First-principles data

formula & space group & case & method & remark & result \\
\hline
sinoite (Si$_{2}$N$_{2}$O) & - & P$_{\mathrm{Si}}$–H$_{\mathrm{i}}$ center, spin-1/2 center with charge -1 and roughly C1 symmetry & DD-PBE0 on HSE06 geometries & this charge is never the stable one & net spin on all the H atoms 0.00 electrons; net spin on all the N atoms 0.20 electrons; net spin on all the O atoms 0.08 electrons; net spin on all the P atoms 0.68 electrons; net spin on all the Si atoms 0.04 electrons \\
monoclinic HfO2 & P21/c & Si on Hf's site next to interstitial H, charge 0, spin 1/2, about C1 symmetry & HSE06 & this charge is never the stable one & net spin on all the H atoms 0.23 electrons; net spin on all the Hf atoms 0.03 electrons; net spin on all the O atoms 0.36 electrons; net spin on all the Si atoms 0.38 electrons \\
MgO & - & H$_{\mathrm{i}}$, defect charge 0, electron spin 1/2, local symmetry close to T$_{d}$ & DD-PBE0 on HSE06 geometries & this charge is never the stable one & net spin on all the H atoms 0.52 electrons; net spin on all the Mg atoms 0.02 electrons; net spin on all the O atoms 0.46 electrons \\
α-quartz SiO2 & P3221 & interstitial H next to interstitial H, charge -1, spin 1/2, about C2 symmetry & r2SCAN on HSE06 geometries & this charge is never the stable one & net spin on all the H atoms 0.80 electrons; net spin on all the O atoms 0.15 electrons; net spin on all the Si atoms 0.05 electrons \\
anatase TiO$_{2}$ & I4$_{1}$/amd & N$_{\mathrm{O}}$–H$_{\mathrm{i}}$ center, net charge +1, electron spin 1/2, roughly Cs local symmetry & HSE06 & this charge is never the stable one & net spin on all the H atoms 0.05 electrons; net spin on all the N atoms 0.77 electrons; net spin on all the O atoms 0.21 electrons; net spin on all the Ti atoms -0.04 electrons \\
ordered Hf$_{0.5}$Zr$_{0.5}$O$_{2}$ & Pc & H$_{\mathrm{i}}$–O$_{\mathrm{i}}$ center, ferroelectric orthorhombic phase with alternating (001) planes of Hf and Zr, q = 0, S = 1/2, near-C1 symmetry & DD-PBE0 on HSE06 geometries & this charge is never the stable one & net spin on all the H atoms 0.00 electrons; net spin on all the Hf atoms -0.01 electrons; net spin on all the O atoms 1.02 electrons; net spin on all the Zr atoms -0.01 electrons \\
monoclinic ZrO$_{2}$ & - & H$_{\mathrm{i}}$, spin-1/2 center with charge 0 and roughly C1 symmetry & DD-PBE0 on HSE06 geometries & this charge is never the stable one & net spin on all the H atoms 0.01 electrons; net spin on all the O atoms 0.30 electrons; net spin on all the Zr atoms 0.69 electrons \\
beta-Si$_{3}$N$_{4}$ & - & V$_{\mathrm{N}}$–H$_{\mathrm{i}}$ center, charge state -1, total spin 1/2, N site with CN = 3 (avg. N–Si 1.74 Å), point group ≈ C1 & PBEsol on HSE06 geometries & this charge is never the stable one & net spin on all the H atoms 0.08 electrons; net spin on all the N atoms 0.28 electrons; net spin on all the Si atoms 0.63 electrons \\